Simulation summary

Formula; Space group; System; Method; Remark; net magnetization [μ_B/atom]
Ca2CoO3; P-3m1; constrained to the Ca2MnO3 lattice; TASK; -; 0.50
L12 CrPd3; Pm-3m; -0.5% uniaxial strain along [001]; MS0; -; 0.00
Zr3MoS4Se2Te2; P1; -; PBEsol+SOC; -; 0.14
PdMn7; Fm-3m; -3% (001) biaxial strain; HISS; doubtful: the cells may be in different spin or electronic states, so their differences needn't come from the stated change; 2.33